WC gives a film with its surfaces parallel to the (001) planes of Mg4Y3Cu2 (≈8-Å-thick layer with the outermost Y substituted by La, indices in the ordered crystal's lattice basis) a calculated band gap Eg of 0.00 eV. DFT-HSE06 gives the (010) surface of Pb5STe4 (C2/m) (9.0 Å film) a calculated band gap Eg of 1.36 eV. r2SCAN+SOC predicts that a (001)-oriented ZrInSn surface (Cmcm) (film 10.4 angstroms in thickness) has a calculated band gap Eg of 0.00 eV. HISS predicts that BaSrCd2 (R3m) has a calculated band gap Eg of 0.00 eV.